| Compound | Symmetry | Case | Functional | Result |
|---|---|---|---|---|
| Zr2MnFe3 | #194 | (10-10)-oriented surface | r2SCAN | γ_surf 2.26 J/m2 |
| MgAl2Se2S2 | #166 | - | r2SCAN | K0 27 GPa |
| YSb15Br48 | #8 | (10-1)-oriented surface | r2SCAN+rVV10 | γ_surf 0.18 J/m2 |
| Ge4TeS3 | #2 | - | r2SCAN+D4 | average volume per atom 23.5 Å^3/atom |
| SrPd3Ga2 | P6/mmm | - | r2SCAN | total magnetic moment per atom 0.00 Bohr magnetons per atom |
| Ag24SbO4(PO4)7 | #197 | - | r2SCANh | computed VBM–CBM gap 1.26 eV |
| Ti4Ni2O | Fd-3m | (111) surface | r2SCAN | γ_surf 2.31 J/m2 |
| ZnIn2SiN4 | #121 | - | G0W0@r2SCAN (with r2SCAN's spin-orbit coupling added) | computed direct bandgap Eg,dir (G0W0 with SOC) 2.40 eV; lowest direct bandgap relative to the fundamental bandgap (one-shot GW with spin-orbit interaction) 0.18 eV |